HSE06 on r2SCAN geometries run on GaAs (F-43m), B on Ga's site at the Ga core of the Lomer edge dislocation, Burgers vector 1/2⟨110⟩, line along ⟨110⟩, glide plane (001), core structure: 5/7 ring, one defect per 16.0 Å of line (remark: not checked against measurements; the crystal between the cell's cores is strongly sheared) finished: equilibrium charge state q at the dislocation core for EF = E_VBM + 47% of Eg = 0.00 e, equilibrium charge state q in the bulk for EF = E_VBM + 47% of Eg = 0.00 e
HSE06 on r2SCAN geometries run on extra strontium atom in phosphosilicate glass with a 1:8 P-to-Si ratio, Fermi level at mid-gap (remark: not checked against measurements; the glass is a bond-switching model) finished: preferred charge state = 2 e
PBEsol on r2SCAN geometries run on amorphous Si2N2O with one added Mn atom, Fermi level at mid-gap (remark: not checked against measurements; a learned potential made the glass; no lower charge was tried; the guest binds to a flaw of the glass in some cells; this method may prefer other sites) finished: preferred charge state = 0.00 e
r²SCAN run on amorphous Ga2O3 with one added Ga atom, Fermi level at mid-gap (remark: not checked against measurements; a learned potential made the glass) finished: preferred charge state = 3 e
r²SCAN run on amorphous GeO2 with one added Co atom, Fermi level at mid-gap (remark: not checked against measurements; a learned potential made the glass) finished: preferred charge state = 2 e
DD-PBE0 on r2SCAN geometries run on an extra La atom in amorphous SiO2 of low density, Fermi level at mid-gap (remark: not checked against measurements; the glass is a bond-switching model; a higher charge may be more stable) finished: preferred charge state = 1 e
HSE06 on r2SCAN geometries run on AlSb (F-43m, no. 216), S_Sb substitutional defect at a 30° Shockley partial with Al core, Burgers vector 1/6⟨112⟩, line along ⟨110⟩, glide plane (111), core structure: glide set, with its core atoms paired along the line, one defect per 17.5 Å of line (remark: not checked against measurements) finished: thermodynamically stable defect charge state at the core, midgap Fermi level = 1 e, most stable charge state in the bulk with the Fermi level at mid-gap = 1 e, (+1/-1) transition level above the bulk valence band maximum for the defect in bulk material = 1.42 eV
HSE06 on r2SCAN geometries run on an extra Pt atom in fluorosilicate glass (SiOF) with 7% F, Fermi level at mid-gap (remark: not checked against measurements; the glass is a bond-switching model) finished: preferred charge state = 0.00 e
HSE06 on r2SCAN geometries run on SiC (F-43m, no. 216), Nb_Si substitutional defect at a 90° Shockley partial with Si core, Burgers vector 1/6⟨112⟩, line along ⟨110⟩, glide plane (111), core structure: glide set, with the double-period reconstruction, one defect per 12.3 Å of line (remark: not checked against measurements) finished: thermodynamically stable defect charge state at the core, midgap Fermi level = 1 e, most stable charge state in the bulk with the Fermi level at mid-gap = 1 e, (+1/0) transition level above the bulk valence band maximum for the defect at the dislocation core = 1.68 eV
DD-PBE0 on r2SCAN geometries run on an extra Ir atom in amorphous silicon oxycarbide with 9% C and no H, Fermi level at mid-gap (remark: not checked against measurements; the glass is a bond-switching model) finished: preferred charge state = 1 e
HSE06 on r2SCAN geometries run on GaN (P63mc), Y on Ga's site at the perfect basal screw dislocation, Burgers vector 1/3⟨11-20⟩, line along ⟨11-20⟩, core structure: shuffle set, in the middle of a six-membered ring, one defect per 12.7 Å of line (remark: not checked against measurements) finished: thermodynamically stable defect charge state at the core, midgap Fermi level = 0.00 e, most stable charge state in the bulk with the Fermi level at mid-gap = 0.00 e
r2SCAN+rVV10 on r2SCAN geometries run on amorphous Na2Si2O5 with one added La atom, Fermi level at mid-gap (remark: not checked against measurements; a learned potential made the glass) finished: preferred charge state = 3 e
r2SCAN+rVV10 on r2SCAN geometries run on interstitial Ir in a-C:H (36 at.% H), Fermi level at mid-gap (remark: not checked against measurements; the glass is a bond-switching model; charge or spin leaves the guest in some cells) finished: preferred charge state = 0.00 e
PBEsol on r2SCAN geometries run on single Tl impurity atom in fluorosilicate glass (FSG) (SiOF) with 7% F, Fermi level at mid-gap (remark: not checked against measurements; the glass is a bond-switching model) finished: preferred charge state = 1 e
HSE06 on r2SCAN geometries run on amorphous Sc2O3 with one added Rh atom, Fermi level at mid-gap (remark: not checked against measurements; a learned potential made the glass) finished: preferred charge state = 1 e
HSE06 on r2SCAN geometries run on GaP (F-43m, no. 216), O substituting for P at the P-core Lomer edge dislocation, Burgers vector 1/2⟨110⟩, line along ⟨110⟩, glide plane (001), core structure: 5/7 ring, one defect per 15.4 Å of line (remark: not checked against measurements; the crystal between the cell's cores is strongly sheared) finished: thermodynamically stable defect charge state at the core, midgap Fermi level = -1 e, most stable charge state in the bulk with the Fermi level at mid-gap = 1 e, (+1/0) transition level above the bulk valence band maximum for the defect in bulk material = 1.39 eV, (0/-1) transition level above the bulk valence band maximum for the defect in bulk material = 1.48 eV
HSE06 on r2SCAN geometries run on GaSb (F-43m, no. 216), Te_Sb substitutional defect at a 30° Shockley partial with Ga core, Burgers vector 1/6⟨112⟩, line along ⟨110⟩, glide plane (111), core structure: glide set, with its core atoms paired along the line, one defect per 17.3 Å of line (remark: not checked against measurements; an electronic state is unsure) finished: thermodynamically stable defect charge state at the core, midgap Fermi level = 1 e, most stable charge state in the bulk with the Fermi level at mid-gap = 1 e
r²SCAN run on an extra Co atom in amorphous SrTiO3, Fermi level at mid-gap (remark: not checked against measurements; a learned potential made the glass) finished: preferred charge state = 2 e
PBEsol on r2SCAN geometries run on amorphous La2O3 with one added Bi atom, Fermi level at mid-gap (remark: not checked against measurements; a learned potential made the glass; this method may prefer other sites) finished: preferred charge state = 1 e
DD-PBE0 on r2SCAN geometries run on interstitial Ag atom in amorphous SiOC with 9% C and no H, Fermi level at mid-gap (remark: not checked against measurements; the glass is a bond-switching model) finished: preferred charge state = 1 e
HSE06 on r2SCAN geometries run on interstitial Ir atom in Si-rich hydrogenated amorphous silicon nitride (a-SiN:H) containing 13 at.% H, Fermi level at mid-gap (remark: not checked against measurements; the glass is a bond-switching model; no lower charge was tried) finished: preferred charge state = -1 e
HSE06 on r2SCAN geometries run on added Ir atom in a-SiOCN (11% H), Fermi level at mid-gap (remark: not checked against measurements; the glass is a bond-switching model) finished: preferred charge state = 0.00 e
DD-PBE0 on r2SCAN geometries run on extra Rh atom in amorphous SiOₓ with x = 1.5, Fermi level at mid-gap (remark: not checked against measurements; the glass is a bond-switching model; no lower charge was tried) finished: preferred charge state = 1 e
DD-PBE0 on r2SCAN geometries run on amorphous Si3N4 with one added Be atom, Fermi level at mid-gap (remark: not checked against measurements; a learned potential made the glass; no lower charge was tried; the guest binds to a flaw of the glass in some cells) finished: preferred charge state = 0.00 e